DFT results

gas-phase conversion of ScHCl$_{2}$ to ScH$_{2}$Cl via protonolysis by H$_{2}$ with release of HCl by collision-limit rate theory on ωB97M-V//ωB97X-D3(BJ) (remark: this method missed its lab check on rates; no saddle was found, and the real rate may be far lower) → upper bound on log10(reaction probability per collision) at 100 °C (high-pressure limit) -28.9, upper bound on log10(reaction probability per collision) at 200 °C (high-pressure limit) -22.6, upper bound on log10(reaction probability per collision) at 300 °C (high-pressure limit) -18.6, upper bound on log10(reaction probability per collision) at 400 °C (high-pressure limit) -15.7
vapor-phase ligand metathesis of WH$_{3}$(O)F with BH$_{3}$ giving WH$_{4}$(O) and BH$_{2}$F by collision-limit rate theory on ωB97M-V//ωB97X-D3(BJ) (remark: not checked against measurements; no saddle was found, and the real rate may be far lower) → upper bound on log10(reaction probability per collision) at 100 °C (high-pressure limit) -5.8, upper bound on log10(reaction probability per collision) at 200 °C (high-pressure limit) -4.4, upper bound on log10(reaction probability per collision) at 300 °C (high-pressure limit) -3.6, upper bound on log10(reaction probability per collision) at 400 °C (high-pressure limit) -2.9